DFT results

2-atom Co cluster supported on α-cristobalite SiO2(101) with a single-silanol density of 4.9 nm⁻² (unreacted with the surface) was studied in rev-vdW-DF2 (remark: the same calculation in r2SCAN+rVV10 missed its lab check; may include a change of the surface itself), where its E(heaped or upright) − E(flat-lying) equals -0.23 eV.